Within r2SCAN+rVV10, the etch step (*O)Si(CH3)3 + HF(g) → *OH + SiF(CH3)3(g) (HF breaking the last Si-O back bond) on OH-terminated SiO2(101) (α-cristobalite, single silanols, 4.9 OH nm⁻²) (in-plane cell area of 1.63 nm²) is found to have a ΔZPE‡ (relative to the adsorbed state) of -0.01 eV, a ZPE correction to the transition-state energy relative to the separated reactants of 0.09 eV, a ΔZPE for reactant adsorption of 0.1 eV and a vibrational zero-point energy of the separated products relative to that of the separated reactants of 0.05 eV. N(CH3)2 transfer from adsorbed Al(N(CH3)2)F to the Al/Ni-terminated NiAl(110) surface leaving adsorbed AlF was studied in RPBE//rev-vdW-DF2, where its activation barrier relative to the adsorbed reactant equals 1.16 eV. Within B3LYP-D4/C-PCM, the third transition state in the aqueous cleavage of the Si-O bond of Si(OH)-O at a corner of the prism Si6O9, on the edge between its two triangles, whose other corners bear H (a cluster model of SiO2) by water (helped by H3PO4) (3 further explicit waters, etchant at 1 mol/L, associative path; at this point: Si-O breaks and 3 H transfers) is found to have a Si–O(leaving group) distance of 2.064 Å and an abs(ν_imag) of 666 cm^-1. C on N's site next to C on N's site in Si2N2O [Cmc21] (charge +1, spin 1/2, about C1 symmetry, nucleus: Si with 1 O at 1.62 Å, 2 N at 1.71 to 1.72 Å and 1 C at 1.83 Å, 1.83 Å from the atom with the most spin) was studied in hybrid DFT (HSE06) (remark: this charge is never the stable one; the isotropic part lacks core polarization), where its eigenvalue of A(²⁹Si) closest to zero equals 24.6 MHz, its ²⁹Si hyperfine parameter A2 (principal values ordered by magnitude) equals 27.1 MHz and its ²⁹Si principal hyperfine coupling constant of largest magnitude equals 29.0 MHz. the elementary step AlH(CH3)* → AlH* + CH3* on θ-CuAl2(001) with Al termination was studied in r2SCAN+rVV10//rev-vdW-DF2 (remark: the same calculation in rev-vdW-DF2 missed its lab check), where its activation barrier relative to the adsorbed reactant equals 0.46 eV. a 4-layer stack of H-MoTe2 in AbA BaB AbA BaB stacking (stacking listed bottom to top, anions in uppercase) was studied in HSE06 on r2SCAN+rVV10 geometries (remark: not checked against measurements), where its vacuum-aligned VBM at Γ (upper-side vacuum) equals -5.136 eV, its layer 1 contribution to the VBM (layers counted from the bottom) equals 10 %, its layer 2 contribution to the VBM (layers counted from the bottom) equals 40 %, its layer 3 contribution to the VBM (layers counted from the bottom) equals 40 %, its layer 4 contribution to the VBM (layers counted from the bottom) equals 10 % and its CB edge position (0.60 of the way from the zone centre to K) vs. top vacuum level equals -3.828 eV. Within HSE06//r2SCAN+rVV10, the removal of one surface atom as H2O(g) on initially bare m-HfO2(-111) after adsorption of 3.1 HF/nm² (cell area 1.31 nm²) (remark: not checked against measurements; a rebuilt layer, which a real surface needn't reach; an upper bound) is found to have an energy of removal at the most favourable site found, using surface ligands where any are needed of 1.42 eV. Slip by 1/3[1-100] on (0001) in Os [P63/mmc] (under 3% tensile strain along the plane's normal, counting the work against that constant stress) was studied in PBEsol on r2SCAN geometries (remark: not checked against measurements), where its γus (normal relaxation only) equals 1036 mJ/m² and its γ-surface energy at the full slip vector, atoms relaxed only perpendicular to the slip plane equals 598 mJ/m². Measurements on ZnSe (F-43m) find a defect level above the valence band of 114 meV (for Li, acceptor, ground state) and a defect level above the valence band of 114 meV (for Li, acceptor, cation site). Within r2SCAN with HSE06 band edges + a hydrogenic model with r2SCAN's band mass, a Li atom occupying a Zn lattice site (LiZn) in ZnSe (remark: the host's gap may be too narrow; this method missed its lab check) is found to have an acceptor ionization energy (0/-1) of 0.11 eV and an acceptor level (0/-1) below Ec of 2.31 eV. the aqueous-phase hydrolysis of the Si-Ge linkage by water in the SiH(GeH3)(SiH3)-GeH3 cluster representing SiGe (3 additional explicit water molecules, pure water, associative mechanism) was studied in r2SCAN-D4/SMD//B3LYP-D4 (remark: this method missed its lab check; rough, as its top isn't a saddle; ωB97M-V's barriers for Ge and SiGe are far above those from measured etch rates), where its ΔG‡ at 25 °C (maximum rise in G from the reactants or any prior minimum) equals 118.1 kJ/mol and its log₁₀(k_TST/s⁻¹) per bond (pure H₂O, 25 °C) equals -7.9. gaseous MoOCl4 (name: tetrachlorooxomolybdenum) was studied in PBE0-D3(BJ)//ωB97X-D3(BJ) (remark: not checked against measurements), where its vertical IP equals 10.69 eV, its first adiabatic ionization energy equals 10.06 eV, its EA_v equals 4.08 eV, its adiabatic electron affinity equals 4.33 eV and its E(neutral) − E(anion) at the anion's equilibrium geometry equals 4.49 eV. Within r2SCAN with HSE06 band edges, a Ga atom occupying a Zr lattice site (GaZr) in ordered Hf0.5Zr0.5O2 [Cmmm] (remark: a further charge may be stable; this method missed its lab check) is found to have a maximum stable charge state, q_max of 2 e and a lowest stable charge state q of -1 e.